Calculations on a substitutional boron impurity at the germanium site (BGe) (site 2 of 3) in ordered Sn0.25Ge0.75Te [Pm] (on 1 of 12 sublattice sites) with r²SCAN+rVV10 yield a total spin magnetic moment of the cell of 1 μB and a largest on-site spin moment of 0.407 μB.

With LAK, we obtain for Ru5Si3 [Pbam] a D(E) averaged from about 0.4 eV below to about 0.4 eV above E_F of 0.701 states/eV per atom.

With r2SCAN meta-GGA, we obtain for neutral antisite selenium on the nickel sublattice (SeNi) (4-fold site) in AgNi5Se8 [I-4m2] (pure-element reservoirs, 28-atom supercell) a defect formation enthalpy ΔH_f of 1.5 eV.

Calculations on the (1 0 0) Ti2IrO5 surface [C2/m] (9.6 Å thick) with r2SCAN meta-GGA yield a surface energy per unit area of 0.6 J/m2.

With DFT-LDA, we obtain for the (0 1 0) Li2TlCl3 surface [Immm] (7.7 Å thick) an electron affinity of 3.4 eV.

Calculations on neutral interstitial nitrogen (N_i) in MgLaPt [P31m] (27-site supercell) with SCAN+rVV10 yield a D(E) averaged from about 0.4 eV below to about 0.4 eV above E_F of 0.618 states/eV per atom.

Calculations on the (1 0 0) ordered PtGe0.5Si0.5 surface [Pmc21] (9.1 Å thick) with r2SCAN meta-GGA yield a mean nearest-neighbor separation of 2.408 Å, a z_max − z_min of the slab's atomic positions of 7.636 Å and a shortest interatomic contact of 2.339 Å.

Calculations on the (100) surface of Ca2MgAsSb [Cmc21] (6.6 Å film) with HSE06 hybrid DFT yield a mean nearest-neighbor separation of 2.780 Å, a z_max − z_min of the slab's atomic positions of 4.786 Å and a shortest interatomic contact of 2.556 Å.

With MACE-MPA-0 (machine-learned potential), we obtain for BaIrNiCu [R3m] an E_f of -0.1 eV per atom.

Calculations on the (100) surface of NbWGe2Si2 [C2/m] (4.1 Å film) with r2SCAN meta-GGA yield a work function of 4.5 eV.

With HSEsol, we obtain for the (0 1 0) WTiO4 surface [P21212] (9.9 Å thick) a calculated band gap of 1.3 eV.

Calculations on a substitutional indium impurity at the tin site (InSn) in Zr6PdSn2 [P31m] (on 1 of 6 sublattice sites) with r2SCAN meta-GGA yield a D(E) averaged from about 0.4 eV below to about 0.4 eV above E_F of 0.909 states/eV per atom.